First-principles data

Within HSE06+D3(BJ), an Al substitutional on In (AlIn) (site 1 of 4) in In<sub>2</sub>SSe (space group P6<sub>3</sub>mc) (1 in 24) is found to have a theoretical widest gap near the Fermi level of 1.484 eV and a theoretical gap between filled and empty levels of 1.484 eV.
Within DFT (LDA), a neutral La vacancy (VLa) in LaPd<sub>3</sub>S<sub>4</sub> (space group Pm-3n) (32-atom cell, from the pure elements) (remark: doubtful: it includes the strain energy of another functional's geometry) is found to have a formation energy of 7.00 eV.
AlO<sub>3</sub>Si (space group P-31m) was studied in SevenNet-l3i5 (machine-learned potential), where its volume equals 11.3 Å³ per atom.
Within DFT (PBEsol), a neutral Ni vacancy (VNi) (site 2 of 2) in CuInNi<sub>2</sub> (space group I-4m2) (32-atom cell, from the pure elements) is found to have a formation energy of 0.60 eV.
A (10-10) slab of Al<sub>3</sub>MnSi<sub>2</sub>Zr<sub>3</sub> (space group P-62m) (22.7 Å film) was studied in hybrid DFT (HSE06), where its density of states within about 0.2 eV of the Fermi level equals 0.320 states/eV per atom.
A (010) slab of Se<sub>3</sub>Ti<sub>2</sub> (space group P2<sub>1</sub>/m) (8.8 Å film) was studied in DFT (r2SCAN), where its work function equals 4.78 eV.
Within HISS, a neutral In-on-Pt antisite (InPt) in In<sub>3</sub>Pt<sub>2</sub>Y<sub>2</sub> (space group C2/m) (28-atom cell) is found to have a density of states within about 0.4 eV of the Fermi level of 0.439 states/eV per atom.
A (001) film of Ni4Au2Sn7 (about 8 Å thick (on the ordered crystal's own axes), with Si for the outermost Sn) was studied in DFT (r2SCAN), where its work function equals 4.81 eV.
Within LAK, TaMoC2 (space group P4/mmm) is found to have a theoretical band gap of 0.00 eV.
A Pt substitutional on Ag (PtAg) in chalcopyrite AgInTe<sub>2</sub> (1 in 8) was studied in r2SCAN+SOC (remark: doubtful: it includes the strain energy of another functional's geometry), where its substitution energy equals 1.06 eV.
A neutral Sr vacancy (VSr) in Ag<sub>2</sub>GaSnSr (space group Imm2) (25-atom cell) was studied in DFT (r2SCAN), where its mean outward shift of the defect site's first shell of neighbours equals -0.015 Å and its largest shift of a host atom equals 0.093 Å.
Ag2CdGeSTe3 (space group Ama2) was studied in PET-OMat-S (machine-learned potential), where its elastic Debye temperature equals 165.7 K.
Within DFT (PBEsol), MgNa<sub>4</sub>Se<sub>8</sub>Si<sub>2</sub>Zn (space group Amm2) is found to have a density of 3.400 g/cm³, a mean distance to the nearest neighbour of 2.448 Å, a lattice constant a of 7.910 Å, a lattice constant b of 7.902 Å, a lattice constant c of 13.59 Å and a mean distance from Mg to its 4 nearest neighbours of 2.587 Å.
A (010) slab of Hf<sub>2</sub>RuSi<sub>2</sub> (space group C2/m) (8.0 Å film) was studied in hybrid DFT (HSE06), where its density of states within about 0.2 eV of the Fermi level equals 0.498 states/eV per atom.
Within DFT (r2SCAN), a (001) slab of Bi<sub>2</sub>SSe<sub>2</sub> (space group Pnma) (11.5 Å film) is found to have a theoretical band gap of 1.52 eV.
Within HSE12, a (101) slab of Au<sub>2</sub>In (about 9 Å thick) (remark: doubtful: this k-mesh is coarse for a metal) is found to have a work function of 4.54 eV.